Simulation summary

Li on Ga's site next to Mn on Ga's site in wurtzite GaN (P63mc) (charge 0, spin 1, about Cs symmetry, nucleus: Ga with 4 N at 1.92 to 2.03 Å, 3.19 Å from the atom with the most spin, mean of 2 alike) was studied in DD-PBE0 on HSE06 geometries (remark: the isotropic part lacks core polarization), where its isotropic hyperfine parameter a(⁶⁹Ga) equals 25.3 MHz and its anisotropic part (A∥ − a_iso)/2 of the ⁶⁹Ga hyperfine interaction equals 2.05 MHz.

Within r²SCAN on HSE06 geometries, Sn on Ga's site next to interstitial O in β-Ga2O3 (C2/m) (charge 0, spin 1/2, on the Ga site with 6 O at a mean 2.00 Å, about C1 symmetry, nucleus: Ga with 6 O at 1.93 to 2.10 Å, 2.77 Å from the atom with the most spin) (remark: this charge is never the stable one; the isotropic part lacks core polarization; in a test radical the isotropic part was over 25% off the all-electron value) is found to have an isotropic hyperfine parameter a(⁶⁹Ga) of -18.4 MHz and an anisotropic part (A∥ − a_iso)/2 of the ⁶⁹Ga hyperfine interaction of -0.46 MHz.